First-principles data

| crystal | case | theory | remark | adsorption energy E_ads (negative = exothermic) [eV] |
|---|---|---|---|---|
| adsorbed Cr(CO)₆ on TMS-capped α-cristobalite SiO₂(101), 2.4 O-TMS/nm² and 2.4 OH/nm² | coverage 0.61 per nm², intact | rev-vdW-DF2//r2SCAN+rVV10 | not checked against measurements; one of several forms of this termination | -0.38 |